Crystal  System  Method  Remark  Result
clean Si(001)-2×1 with rebonded SB steps  reaction BH3(g) → BH2* + H* (dissociative adsorption) at two neighbouring rebonded atoms at a step's foot (bare Si and bare Si), 4.73 nm² cell  r2SCAN+rVV10  not checked against measurements; other bonds change too; the steps were kept buckled, though a level form with spins is lower in some methods  adsorption energy before reaction (negative if bound) -1.54 eV
α-cristobalite SiO2(101) with 4.9 single silanols per nm²  reaction O-AlMe(OiPr)* + H → O-AlMe* + iPrOH (ligand's removal by a hydrogen atom; following O-H* + AlMe2(OiPr) → O-AlMe(OiPr)* + CH4; the grafted Al is bonded to one O and one OH of the surface), 1.63 nm² cell  rev-vdW-DF2//r2SCAN+rVV10  not checked against measurements  adsorption energy before reaction (negative if bound) -0.08 eV; reaction energy (from the separated reactants to the separated products) 0.77 eV; reaction energy (from the separated reactants to the adsorbed products, before desorption) 0.13 eV; desorption energy of the gaseous product 0.64 eV